monoclinic C12H12S4 (P2_1/c), at a pressure of 3 GPa
functional: r2SCAN+D3(BJ)
wavenumber of the lowest-lying optical phonon at the Brillouin zone centre (negative if imaginary): 30.32 cm^-1

rhombohedral NiRh4 (R-3m)
functional: PBEsol
V/N: 13.0 A^3/atom

orthorhombic Nb3Ti3Ge4 (Amm2), -1% (001) biaxial strain
functional: r²SCAN
DOS near EF (about ±0.2 eV): 0.353 states/eV per atom
strain energy Es: 3.202 meV per atom
half-trace of the in-plane stress tensor (compression negative): -3.094 GPa

aluminium monoselenide, atomically thin sheet, in-plane strain: -1%, biaxial
functional: PBEsol
strain energy Es: 2.077 meV per atom
average in-plane stress (tensile positive): -0.981 N/m

Ti8FeCo3In4 (P1), at 12 GPa
functional: LDA
theoretical band-gap energy: 0.00 eV

monoclinic C12F8AuN5O3 (C2)
functional: HSE06+D3(BJ)
theoretical smallest direct gap: 2.863 eV

HfCuSn (P-62m)
functional: OFR2
remark: doubtful: it includes the strain energy of another functional's geometry
formation enthalpy: -0.24 eV per atom

rhombohedral ErKO2 (R-3m), uniaxially strained by +1.6% along [0001]
functional: LDA
net magnetic moment μ: 0.75 μ_B/atom

trigonal Ti2SiCrC4 (P3m1)
functional: HSE06
theoretical band-gap energy: 0.31 eV

rhombohedral Ga2NP (R3m), at a pressure of 8 GPa
functional: HSE06
theoretical band-gap energy: 0.00 eV

hexagonal NiRuCo4 (P-6m2)
functional: PBEsol+SOC
theoretical band-gap energy: 0.00 eV

tetragonal YLaAg2S4 (I-4m2)
functional: PBEsol
theoretical smallest direct gap: 1.783 eV